Computed values

- θ-alumina, vacancy–vacancy defect pair (V_Al–V_O), charge +1, spin 1, on the Al site with 4 O at a mean 1.77 Å and the O site with 3 Al at a mean 1.83 Å, about C1 symmetry, nucleus: Al with 4 O at 1.76 to 1.79 Å, 6.04 Å from the atom with the most spin: PBEsol on HSE06 geometries (remark: the isotropic part lacks core polarization) ²⁷Al Fermi contact coupling A_iso -6.66 MHz, axial part b of the aluminum-27 hyperfine interaction (A∥ = A_iso + 2b) 0.43 MHz
- wurtzite aluminum nitride in P63mc, aluminum vacancy (V_Al), charge 0, spin 3/2, about C3v symmetry, nucleus: Al with 4 N at 1.87 to 1.89 Å, 1.88 Å from the atom with the most spin, mean of 3 alike: HSE06 (remark: the isotropic part lacks core polarization) ²⁷Al Fermi contact coupling A_iso -7.32 MHz, axial part b of the aluminum-27 hyperfine interaction (A∥ = A_iso + 2b) 0.44 MHz